First-principles data

Within r2SCAN, Mg4MnS5 (C2/m, No. 12) is found to have a second-order elastic constant C11 of 157 GPa, a second-order elastic constant C12 of 41.9 GPa, a second-order elastic constant C13 of 43.7 GPa, a second-order elastic constant C22 of 155 GPa, a second-order elastic constant C23 of 45.1 GPa and a second-order elastic constant C33 of 153 GPa.

Sc3HfRh4 (R-3m, No. 166) was studied in r2SCAN, where its spectral width of the indefinite-permittivity range equals 0.00 eV and its average interband ε₂ between 800 and 2500 nm equals 24.

Within r2SCAN, LaNbSi3 (P63/mmc, No. 194) is found to have a formation energy of -0.68 eV/atom.

CaRh3Ge6 (Cmcm, No. 63) was studied in r2SCAN, where its average volume of calcium atoms by Bader partitioning equals 14.5 Å^3, its average volume of rhodium atoms by Bader partitioning equals 17.3 Å^3 and its average volume of germanium atoms by Bader partitioning equals 19.2 Å^3.

Ni2SeS (Cmm2, No. 35) was studied in r2SCAN, where its atomic volume equals 17.4 Å³/atom.

Within r2SCAN, Zr5Co19P12 (P-62m, No. 189) is found to have a N_4d(EF) of Zr in states/(eV·Zr atom) of 0.60, a N_3d(EF) of Co in states/(eV·Co atom) of 0.48 and a N_3p(EF) of P in states/(eV·P atom) of 0.16.

LiCa2NpN4 (I4/mmm, No. 139) was studied in r2SCAN, where its ⟨q_Bader⟩(Li) equals 0.89 e, its ⟨q_Bader⟩(Ca) equals 1.46 e, its ⟨q_Bader⟩(Np) equals 2.37 e and its ⟨q_Bader⟩(N) equals -1.54 e.

Within HSE06, Na2LiNpO4 (P2/m, No. 10) is found to have a theoretical minimum direct energy gap of 3.37 eV.

Within r2SCAN, Hf2MnCo3 (R-3m, No. 166) is found to have a dNN(Mn–Co) of 2.45 angstrom and a dNN(Hf–Co) of 2.86 angstrom.

Within r2SCAN, CeMg5Ru2 (P42/ncm, No. 138) is found to have a N_5d(EF) of Ce in states/(eV·Ce atom) of 0.42, a N_4f(EF) of Ce in states/(eV·Ce atom) of 0.26 and a N_4d(EF) of Ru in states/(eV·Ru atom) of 0.25.

Within r2SCAN+rVV10, Au3F8 (P21/c, No. 14) is found to have a conduction-band effective mass at 17° from the c axis of 4.3 m_0, an effective mass of electrons along the crystallographic b axis of 5.9 m_0 and an electron effective mass at 17° from the normal to the bc plane of 25 m_0.

Within r2SCAN+rVV10, RbBiCl14 (P1, No. 1) is found to have a hole effective mass at 19° from [11−1] of 4.2 m_0, a hole effective mass at 21° from [1−1−1] of 14 m_0 and a hole effective mass at 12° from [101] of 16 m_0.